compound & space group & theory & volume [Å^3/atom] \\
\hline
orthorhombic Ni$_5$Ag$_3$ & Fmmm, no. 69 & MACE-MPA-0 (machine-learned potential) & 13.5 \\